First-principles data

r²SCAN predicts that BaIn2Al2 in I4/mmm has a ρ(300 K) for 8 nm × 8 nm wire from r2SCAN of 43.1 uOhm cm. r²SCAN predicts that Lu2IrPt in Fm-3m has a ρ(300 K) for 8 nm × 8 nm wire from r2SCAN of 12.3 uOhm cm. r²SCAN predicts that B6 Mg1 Nb2 in No. 191 has a ρ(300 K) for 8 nm × 8 nm wire from r2SCAN of 23.9 uOhm cm. r²SCAN predicts that B2 C1 La1 Ni2 in No. 139 has a ρ(300 K) for 8 nm × 8 nm wire from r2SCAN of 25.9 uOhm cm. r²SCAN predicts that Mo2 Sc1 in No. 227 has a ρ(300 K) for 8 nm × 8 nm wire from r2SCAN of 32.7 uOhm cm. r²SCAN predicts that C2 I1 La2 in No. 15 has a ρ(300 K) for 8 nm × 8 nm wire from r2SCAN of 42.6 uOhm cm. r²SCAN gives Ti<sub>2</sub>TlC MAX phase a ρ(300 K) for 8 nm × 8 nm wire from r2SCAN of 20.5 uOhm cm. r²SCAN predicts that Sr2Mg3Ga5 in C222 has a ρ(300 K) for 8 nm × 8 nm wire from r2SCAN of 41.0 uOhm cm. r²SCAN predicts that LaNiPdAl5 in Imm2 has a ρ(300 K) for 8 nm × 8 nm wire from r2SCAN of 29.7 uOhm cm. r²SCAN predicts that Ir1 Lu2 Pd1 in No. 225 has a ρ(300 K) for 8 nm × 8 nm wire from r2SCAN of 13.6 uOhm cm. r²SCAN gives Cu1 Si2 Zr1 in No. 129 a ρ(300 K) for 8 nm × 8 nm wire from r2SCAN of 36.6 uOhm cm. r²SCAN gives C1 N1 Ti2 in No. 141 a ρ(300 K) for 8 nm × 8 nm wire from r2SCAN of 19.4 uOhm cm. r²SCAN gives Al1 H1 Ti3 in No. 221 a ρ(300 K) for 8 nm × 8 nm wire from r2SCAN of 93.8 uOhm cm. r²SCAN predicts that Au1 Pd4 Se2 Tl3 in No. 139 has a ρ(300 K) for 8 nm × 8 nm wire from r2SCAN of 104.6 uOhm cm. r²SCAN predicts that Ba2 N1 Na3 in No. 164 has a ρ(300 K) for 8 nm × 8 nm wire from r2SCAN of 28.4 uOhm cm. r²SCAN gives Sn1 Zr3 in No. 221 a ρ(300 K) for 8 nm × 8 nm wire from r2SCAN of 76.2 uOhm cm. r²SCAN gives Cu1 La1 Sb2 in No. 129 a ρ(300 K) for 8 nm × 8 nm wire from r2SCAN of 51.2 uOhm cm. r²SCAN gives Co1 Ge3 Th1 in No. 107 a ρ(300 K) for 8 nm × 8 nm wire from r2SCAN of 31.5 uOhm cm. r²SCAN gives Al3 Be2 Co1 Th3 in No. 189 a ρ(300 K) for 8 nm × 8 nm wire from r2SCAN of 76.4 uOhm cm. r²SCAN gives B1 Li1 in No. 166 a ρ(300 K) for 8 nm × 8 nm wire from r2SCAN of 32.1 uOhm cm. r²SCAN predicts that Au3 Li2 Mg1 in No. 123 has a ρ(300 K) for 8 nm × 8 nm wire from r2SCAN of 14.1 uOhm cm. r²SCAN predicts that Cs1 Na2 in No. 74 has a ρ(300 K) for 8 nm × 8 nm wire from r2SCAN of 74.0 uOhm cm. r²SCAN predicts that Os1 Ta1 Tc1 Zr1 in No. 216 has a ρ(300 K) for 8 nm × 8 nm wire from r2SCAN of 32.4 uOhm cm. r²SCAN predicts that Lu1 Pd2 Sn1 in No. 225 has a ρ(300 K) for 8 nm × 8 nm wire from r2SCAN of 59.7 uOhm cm. r²SCAN predicts that Mg1 Rh1 Te1 in No. 216 has a ρ(300 K) for 8 nm × 8 nm wire from r2SCAN of 35.1 uOhm cm. r²SCAN predicts that Li2 Ni1 Sn2 in No. 141 has a ρ(300 K) for 8 nm × 8 nm wire from r2SCAN of 22.0 uOhm cm. r²SCAN predicts that KHg2-type SrAl<sub>2</sub> has a ρ(300 K) for 8 nm × 8 nm wire from r2SCAN of 42.0 uOhm cm.